HSE06 run on CoRu2Ni3Si6 (P4mm) (remark: doubtful: it includes the strain energy of another functional's geometry) finished: heat of formation = -0.50 eV atom⁻¹
HSE06 run on PdAuSn6 (R-3), on the lattice of NiAuSn6 finished: N(E) within ~0.2 eV of EF = 0.278 states/eV per atom
HSE06 run on monoclinic Ba2BiTaO6, uniaxial strain ∥ [001]: +0.75% finished: average volume per atom = 15.7 Å^3/atom
PET-OMat-S (machine-learned potential) run on Ag3C (P6_322) finished: incompressibility = 89 GPa
r2SCAN run on Ir3RuO8 (Immm) finished: cell parameter a = 6.297 Å, cell length b = 6.342 Å, unit-cell parameter c = 6.344 Å, ρ_calc = 10.56 g/cm³, mean distance to the closest neighbouring atom = 1.953 Å, shortest bond length from Ru to its first coordination sphere = 1.947 Å
r²SCAN+SOC run on Pr2S2Te (I4/mmm) finished: largest on-site spin moment = 1.903 μB, highest atom-resolved orbital moment mL in absolute value = 0.413 μB
LDA run on Mg4SnSiO8 (P3m1), uniaxial strain ∥ [1-100]: +1% finished: effective mass of electrons = 0.42 m_e
r2SCAN run on ScMo2B6 (P6/mmm) finished: ρ_calc = 6.202 g/cm³, mean distance to the closest neighbouring atom = 1.984 Å, cell parameter a = 5.305 Å, unit-cell parameter c = 6.628 Å, Mo-site bond length averaged over the 12 nearest neighbours = 2.415 Å
PBEsol run on Cs2YBiS4 (P2/m) finished: incompressibility = 44 GPa
HSE06 run on Na4AlGaF10 (C2/m), +5.4% shear, axes [100] and [010] finished: computed minimum direct band gap = 8.251 eV, median of the optical transition energies = 18.14 eV
PBEsol run on Cu5Zn4Al (P4/mmm) finished: N(E) within ~0.2 eV of EF = 0.230 states/eV per atom
PBEsol run on KPH (P1), uniaxial strain ∥ [100]: -1.5% finished: average volume per atom = 23.7 Å^3/atom
LDA run on TiGe (P-6m2), at the lattice parameters of SnGe finished: computed energy gap = 0.00 eV
PBEsol run on PdCdIn4 (P4/mmm) finished: softest optical mode frequency at q = 0 (negative if unstable) = 62.99 cm⁻¹
PBEsol run on Li2CN2 (I4/mmm), -0.5% biaxial strain in the (001) plane finished: effective mass of electrons = 0.73 m_e
PBEsol run on RuCo5Cu2 (Immm) finished: magnetization M = 1.03 μB/atom